bare Cu(111), butanoic acid adsorbed, 0.88 nm² cell by transition-state theory on rev-vdW-DF2//r2SCAN+rVV10 (remark: this method missed its lab check on desorption) → activation energy for molecular desorption from the Arrhenius equation at 250 °C 0.50 eV, base-10 logarithm of the rate constant for desorption of the intact molecule in s⁻¹ at 150 °C 10.8, base-10 logarithm of the rate constant for desorption of the intact molecule in s⁻¹ at 250 °C 11.9, base-10 logarithm of the rate constant for desorption of the intact molecule in s⁻¹ at 350 °C 12.7
non-crystalline In2O3, O atom (bonded to 4 In; to 3 In without the defect; 2.99 Å from the defect) at interstitial H (charge -1; as a hydroxyl; nearest metals In at 2.6 Å, In at 2.7 Å, In at 2.7 Å, In at 3.2 Å and In at 3.2 Å) by r²SCAN (remark: not checked against measurements; a learned potential made the glass; it may ionize in a larger cell; metals trap two of the electrons, and in HSE06 such forms are almost never as stable as charge +1; includes a lasting rearrangement of the glass; without the cell's charged background, about 0.2 eV higher per unit of positive charge; with the core hole its sign may differ) → initial-state contribution to the O 1s binding energy shift from the average over O atoms in the defect-free film -0.01 eV, initial-state O 1s core-level shift (CLS) from the same atom's binding energy in the pristine structure 0.14 eV
the reaction cyclo[CH2CH2CH2CH2CH2CH2]* → cyclo[CH2CH2CH2CH2CH2CH]* + H* on N/Ti-terminated TiN(100) by optB88-vdW//rev-vdW-DF2 (remark: the same calculation in rev-vdW-DF2 missed its lab check) → activation barrier relative to the adsorbed reactant 1.55 eV, transition-state energy referenced to the vapour-phase reactant 0.94 eV
initially bare RuO2(110), after replacing 3.4 O per nm² by 2 Cl each, 1.18 nm² surface cell by rev-vdW-DF2//r2SCAN+rVV10 (remark: its electronic state is in doubt) → work function (WF) 6.59 eV, change in work function from the unmodified surface 0.82 eV
gas-phase dissociative electron attachment e⁻ + Se(NMe2) → Se + NMe2⁻ by ωB97M-V//ωB97X-D3(BJ) (remark: not checked against measurements) → thermochemical onset at 0 K 1.99 eV
TiCl4 adsorbed on amorphous Al2O3 with 7.2 OH per nm², coverage 0.90 per nm², intact by r2SCAN+rVV10 (remark: one small patch, and a learned potential made the glass; the surface is metastable, as it has a lower form) → shortest Ti-O bond length between adsorbate and surface 2.12 Å, largest adsorption-induced change in Ti-Cl bond length 0.136 Å
CNH2/MoSi2(10-11) (hexagonal phase, Si termination) by rev-vdW-DF2 → net Bader charge of the adsorbate -0.70 e, adsorption-induced work function change at a coverage of one adsorbate per 1.07 nm² -0.83 eV, highest adsorbate normal-mode frequency (harmonic approximation) 3455 cm-1
clean C54-TiSi2(001) surface, reaction Hf(OiPr)4 → Hf(OiPr)3* + OiPr* (with further changes of bonds; Hf(OiPr)4 = tetraisopropoxohafnium), in-plane cell area 1.57 nm², pressure of the gas 10 Pa by transition-state theory on rev-vdW-DF2//r2SCAN+rVV10 (remark: this method missed its lab check on sticking probabilities; a higher saddle may lie on the way; a lower path may exist; includes a rearrangement of the surface; other bonds change too; the product can fall back, so it assumes a further step that takes 1 s; the slab has a lower form) → log10 of the net rate per site in s⁻¹ at 150 °C, for this reaction in the absence of competing ones -1.5, log10 of the net rate per site in s⁻¹ at 250 °C, for this reaction in the absence of competing ones -1.0, log10 of the net rate per site in s⁻¹ at 350 °C, for this reaction in the absence of competing ones -0.7, log10 of the net rate per site in s⁻¹ at 450 °C, for this reaction in the absence of competing ones -0.5
In-Ga-Zn oxide (amorphous, 3:1:1 metal atomic ratio), O atom (bonded to 3 In; 3.72 Å from the defect) at an O vacancy (charge +2; the missing O was bonded to 2 In and 2 Zn; nearest metals In at 2.2 Å, In at 2.3 Å, Zn at 2.4 Å, Zn at 2.8 Å and Zn at 3.0 Å) by r²SCAN (remark: not checked against measurements; a learned potential made the glass; without the cell's charged background, about 0.2 eV higher per unit of positive charge; with the core hole its sign may differ) → initial-state contribution to the O 1s binding energy shift from the average over O atoms in the defect-free film -0.51 eV, initial-state O 1s core-level shift (CLS) from the same atom's binding energy in the pristine structure -0.09 eV
heavily doped Ge (Fd-3m) with In substituting for 1.85% of the host atoms (8.1×10²⁰ cm⁻³), periodic arrangement of neutral dopant atoms, undoped bulk r2SCAN cell dimensions, without spin-orbit coupling, E_CBM evaluated at L by HSE06 on r2SCAN geometries (remark: this method missed its lab check) → absorption-edge blueshift 0.537 eV, hole optical mass 0.294 m₀, unscreened free-carrier plasma energy 1.95 eV
bare Ge(100)-p(2×2) buckled-dimer surface, etch step CHF3(g) → CHF2 (on 1 Ge) + F (on 1 Ge) (CHF3 breaking its C-F bond), 1.28 nm² surface cell by rev-vdW-DF2//r2SCAN+rVV10 (remark: not checked against measurements) → adsorption energy of the unreacted molecule (negative = exothermic) -0.18 eV, energy of the product relative to the separated reactants -1.07 eV
amorphous SiO2 with 4.1 OH/nm², reaction O-[C3H9Si]* + MoCp2H2 → O-MoH(C5H5)2* + [C3H9Si]H (MoCp2H2 = bis(cyclopentadienyl)dihydridomolybdenum) at a full inhibitor layer of (dimethylamino)trimethylsilane (bound by SiMe3(NMe2) + H* → SiC3H9* + C2H7N; 2.8 per nm²), in-plane cell area 1.45 nm², pressure of the gas 10 Pa by transition-state theory on r2SCAN+rVV10 (remark: not checked against measurements; a spectator ligand has slipped on or left its metal; one patch of a glass that a learned potential made; the slab has a lower form; with estimated vibrations) → log10 of the net rate per site in s⁻¹ at 150 °C, for this reaction in the absence of competing ones -36.7, log10 of the net rate per site in s⁻¹ at 250 °C, for this reaction in the absence of competing ones -29.8, log10 of the net rate per site in s⁻¹ at 350 °C, for this reaction in the absence of competing ones -25.1